First-principles data

hydroxylated (101) face of α-cristobalite (SiO₂) bearing 4.9 Q³ silanols per nm², etch step (*O)3Ge(OH) + HF(g) → (*O)3GeF + H2O(g) (HF replacing OH; Ge in place of the reacting Si atom), 1.63 nm² surface cell by HSE06-D3(BJ)//r²SCAN+rVV10 (remark: r2SCAN+rVV10 missed its lab check on barriers) → E(TS) − E(adsorbed reactants) 1.01 eV, transition state energy E_TS referenced to the free reactants 0.39 eV, E(TS) − E(adsorbed products) 1.16 eV
Si(111), with one H on each top Si atom, etch step (*Si)GeH(OH)2 + HF(g) + H2O(g) → *SiH + GeHF(OH)2(g) + H2O(g) (HF breaking the last Ge-Si back bond, with H2O as the proton's relay), 1.15 nm² cell by HSE06-D3(BJ)//r²SCAN+rVV10 with a CCSD(T) cluster correction (remark: r2SCAN+rVV10 missed its lab check on barriers) → E(TS) − E(adsorbed reactants) 2.12 eV, transition state energy E_TS referenced to the free reactants 1.17 eV, E(TS) − E(adsorbed products) 2.01 eV, maximum energy increase from any state to any later state along the reaction path, counting desorption 2.16 eV
non-crystalline HfO₂ with 6.7 surface OH groups per square nanometer, reaction Hf(NEtMe)4 → HfC12H32N4(H)* (in which the surface's O-H bond parts, with what it took from the surface in brackets; Hf(NEtMe)4 = tetrakis(ethylmethylamido)hafnium) at a full inhibitor layer of acetylacetone (enol) (bound by Hacac + OH* → C5H7O2* + H2O; 3.3 per nm²), 1.19 nm² supercell by ωB97M-V//r²SCAN+rVV10 (remark: not checked against measurements; crowded by its periodic images; one patch of a glass that a learned potential made) → E_TS − E_IS, with the adsorbed state as initial state (IS) 1.33 eV
β-Si₃N₄(0001) surface with 6.0 NH₂/nm² and 6.0 NH/nm², reaction N-Ti(NMe2)3* + NH3 → N-Ti(NH2)(NMe2)2* + HNMe2 (co-reactant's ligand exchange; following N-H* + Ti(NMe2)4 → N-Ti(NMe2)3* + HNMe2; the grafted Ti is bonded to one NH of the surface), 1.50 nm² surface cell by RPBE//r²SCAN+rVV10 (remark: r2SCAN+rVV10 missed its lab check on barriers) → surface reaction barrier from the adsorbed reactant, E_act 0.78 eV, relative energy of the transition state (zero = separated reactants) 1.01 eV, reverse activation barrier measured from the adsorbed final state 0.27 eV
otherwise Cl-terminated Si(001)-(2×1) with rebonded SB steps, reaction Cl* + H* → HCl(g) (recombinative desorption) at two neighbouring rebonded atoms at a step's foot (Ge-Cl and Ge-H), 4.73 nm² surface cell by rev-vdW-DF2//r²SCAN+rVV10 (remark: r2SCAN+rVV10 missed its lab check on barriers; a state with two lone dangling bonds may have a lower, spin-polarized form; the saddle may be that of another motion) → activation energy 1.59 eV, reverse activation barrier measured from the adsorbed final state 0.07 eV, energetic span δE, max(E_j − E_i) with state j after state i, desorption included 2.14 eV
non-crystalline Al₂O₃ with 7.2 surface OH groups per square nanometer, reaction OH* + imidazole → N2C3H3* + H2O, 1.11 nm² supercell by ωB97M-V//r²SCAN+rVV10 (remark: r2SCAN+rVV10 missed its lab check on barriers; one patch of a glass that a learned potential made; other bonds change too; the slab has a lower form) → E_TS − E_IS, with the adsorbed state as initial state (IS) 1.55 eV, ΔE_TS (vs. separated reactants) -0.05 eV